Simulation summary

With HSE06 on r²SCAN+rVV10 geometries, we obtain for the 4-layer hexagonal (4H) form of KTaO3 (stress-free) (remark: not checked against measurements; the 4H hexagonal cell's phonons weren't tested) a relative energy (perovskite = 0) of 490.8 meV per formula unit.
Calculations on the 4-layer hexagonal (4H) form of GdAlO3 (stress-free) with DFT (LDA) (remark: not checked against measurements; the 4H hexagonal cell's phonons weren't tested) yield a relative energy (perovskite = 0) of 615.1 meV per formula unit.
With HSE06 on r²SCAN+rVV10 geometries, we obtain for the ilmenite phase of NaNbO3 (stress-free) (remark: not checked against measurements; the ilmenite-type cell's phonons weren't tested) a relative energy (perovskite = 0) of -50.2 meV per formula unit.
Calculations on ilmenite-type AgTaO3 (stress-free) with DFT (LDA) (remark: not checked against measurements; the ilmenite-type cell's phonons weren't tested) yield a relative energy (perovskite = 0) of 147.5 meV per formula unit.
Calculations on ilmenite-type KNbO3 (stress-free) with r²SCAN+rVV10 (remark: not checked against measurements; the ilmenite-type cell's phonons weren't tested) yield a relative energy (perovskite = 0) of 257.6 meV per formula unit.
With DFT-PBEsol, we obtain for the ilmenite phase of BaZrO3 (stress-free) (remark: not checked against measurements; the ilmenite-type cell's phonons weren't tested) a relative energy (perovskite = 0) of 555.5 meV per formula unit.
Calculations on ilmenite-type LaYbO3 (stress-free) with DFT (LDA) (remark: not checked against measurements; the ilmenite-type cell's phonons weren't tested) yield a relative energy (perovskite = 0) of 375.2 meV per formula unit.
Calculations on the ilmenite phase of RbTaO3 (stress-free) with r²SCAN+rVV10 (remark: not checked against measurements; the ilmenite-type cell's phonons weren't tested) yield a relative energy (perovskite = 0) of 56.5 meV per formula unit.
With DFT (LDA), we obtain for the ilmenite phase of SrSnO3 (stress-free) (remark: not checked against measurements; the ilmenite-type cell's phonons weren't tested) a relative energy (perovskite = 0) of 304.3 meV per formula unit.
With HSE06 on r²SCAN+rVV10 geometries, we obtain for the ilmenite phase of LaYO3 (stress-free) (remark: not checked against measurements; the ilmenite-type cell's phonons weren't tested) a relative energy (perovskite = 0) of 167.4 meV per formula unit.
With DFT-PBEsol, we obtain for the 4-layer hexagonal (4H) form of NdGaO3 (stress-free) (remark: not checked against measurements; the 4H hexagonal cell's phonons weren't tested) a relative energy (perovskite = 0) of 506.1 meV per formula unit.
Calculations on defect pyrochlore CaSnO3 (stress-free) with r²SCAN+rVV10 (remark: not checked against measurements; the defect-pyrochlore cell's phonons weren't tested) yield a relative energy (perovskite = 0) of 1531.6 meV per formula unit.
Calculations on defect pyrochlore CaHfO3 (stress-free) with HSE06 on r²SCAN+rVV10 geometries (remark: not checked against measurements; the defect-pyrochlore cell is probably only metastable; the defect-pyrochlore cell is partly reconstructed; the defect-pyrochlore cell's phonons weren't tested) yield a relative energy (perovskite = 0) of 1170.9 meV per formula unit.
Calculations on defect-pyrochlore BiScO3 (stress-free) with HSE06 on r²SCAN+rVV10 geometries (remark: not checked against measurements; the defect-pyrochlore cell is partly reconstructed; the defect-pyrochlore cell's phonons weren't tested) yield a relative energy (perovskite = 0) of 457.5 meV per formula unit.
With r²SCAN+rVV10, we obtain for the ilmenite phase of SrTiO3 (stress-free) (remark: not checked against measurements; the ilmenite-type cell's phonons weren't tested) a relative energy (perovskite = 0) of 705.5 meV per formula unit.
With r²SCAN+rVV10, we obtain for 4H hexagonal CdHfO3 (stress-free) (remark: not checked against measurements; the 4H hexagonal cell's phonons weren't tested) a relative energy (perovskite = 0) of 427.3 meV per formula unit.